Calculated properties

Task: estimate the DFT-PBEsol result for AlGa2As3 (space group Imm2) (under biaxial strain of +0.8% in the (001) plane).
Answer: a-axis length 4.059 Å, b 12.17 Å, unit-cell parameter c 5.636 Å, ρ_calc 4.666 g/cm^3, mean NN distance 2.467 Å and shortest Al–neighbor distance in the first coordination shell 2.465 Å

Task: estimate the rev-vdW-DF2 result for MgGeTe3 (space group Pm) (+2.4% biaxial strain in the (001) plane).
Answer: a-axis length 10.24 Å, b 4.431 Å, unit-cell parameter c 13.61 Å, ρ_calc 5.161 g/cm^3, mean NN distance 2.829 Å and shortest Te–neighbor distance in the first coordination shell 2.786 Å